Within DFT (LDA), HCdOBr (P63mc) is found to have a computed VBM–CBM gap of 1.37 eV. A 2D slab of SnSeTe (180°-twisted bilayer, Te-on-Te stacking) was studied in DFT (LDA), where its computed VBM–CBM gap equals 0.00 eV. Within DFT (LDA), a sheet of CoCl2 (two layers, parallel, Cl over a deeper Cl) is found to have a largest local magnetic moment (spin contribution) of 2.403 μ_B. SnMgGe2N4 (No. 8) was studied in DFT-r2SCAN, where its electron effective mass m* equals 0.61 mₑ. Within DFT-r2SCAN, a sheet of InSe (two layers, turned 180°, Se over In) is found to have a computed direct band gap of 1.513 eV. Within MACE-MPA-0 (machine-learned potential), InAlPSb (No. 156) is found to have a volume per atom of 27.5 Å³ per atom. NbW (P4/nmm) (4 + 4 superlattice) was studied in PBE+SOC, where its electronic density of states near the Fermi level (within about 0.4 eV) equals 0.691 states/eV per atom. Within DFT-PBE, Pb2HfTiN4 (No. 26) (2/2 superlattice) is found to have an electron effective mass m* of 0.47 mₑ. Within DFT-PBE, HfTaNb2C4 (No. 187) (2/2 superlattice) is found to have a formation energy of -0.54 eV per atom. In2Ga2P2BiSb (No. 156) (1/1 superlattice) was studied in DFT-PBEsol, where its formation energy equals 0.01 eV per atom. LaYSc2O6 (No. 164) (1/1 superlattice) was studied in PW91, where its orientationally averaged effective hole mass (harmonic average) equals 1.614 mₑ. Within DFT-PBE, ZrNbSi2 (Immm) is found to have a density of 5.860 g/cc, a mean nearest-neighbour distance of 2.653 Å, a unit cell dimension a of 3.737 Å, a lattice parameter b of 4.799 Å, a length of lattice vector c of 7.594 Å and an average distance between Zr and its 12 nearest neighbours of 2.923 Å. LaAg2 (No. 191) was studied in PET-OMat-S (machine-learned potential), where its formation energy equals -0.31 eV per atom. ordered Al0.5Ga0.5N (No. 156) (1/1 superlattice) was studied in DFT-PBE, where its volume per atom equals 11.2 Å³ per atom. bcc iron (No. 229) was studied in DFT-r2SCAN, where its electronic density of states near the Fermi level (within about 0.4 eV) equals 0.661 states/eV per atom, its degree of spin polarisation around E_F equals -65.46 % and its largest local magnetic moment (spin contribution) equals 2.859 μ_B. In experiments on it, the ordered moment is 2.2 μB (bcc, for Fe, 0 K, neutron diffraction). A 2D slab of CuI (copper iodide) was studied in PBE+D3(BJ), where its ionization energy equals 4.71 eV. Within DFT-PBEsol, Al3Ga3P4As2 (Cm) (2 + 2 superlattice) is found to have an average distance between Ga and its 4 nearest neighbours of 2.392 Å and an average distance between Al and its 4 nearest neighbours of 2.395 Å. A 2D slab of Y2Te2Se (180°-twisted bilayer, Te-on-Te stacking) was studied in revPBE+D3(BJ)-ATM, where its bilayer binding energy equals 0.349 J/m². Within DFT-PBEsol, CuAuAgIn (P4/mmm) (1 + 1 superlattice) is found to have a formation energy of -0.07 eV per atom. Within MACE-MPA-0 (machine-learned potential), HfGeSi2O8 (No. 25) (2/2 superlattice) is found to have a volume per atom of 9.6 Å³ per atom. AlSbO3 (No. 221) was studied in MACE-MPA-0 (machine-learned potential), where its volume per atom equals 10.9 Å³ per atom. Zr2CSe MAX phase (No. 194) was studied in DFT-PBEsol, where its electronic density of states near the Fermi level (within about 0.4 eV) equals 0.229 states/eV per atom. A sheet of HfSTe (two layers, parallel, S over a hollow) was studied in DFT-PBE, where its electronic density of states near the Fermi level (within about 0.2 eV) equals 0.315 states/eV per atom. Within DFT-PBEsol, Cd3ZnTeSSe2 (No. 6) (3/3 superlattice) (remark: doubtful: the cells may differ in a second way, such as a distortion that only some of them made, so their differences needn't come from the stated change) is found to have an orientationally averaged effective hole mass (harmonic average) of 0.222 mₑ.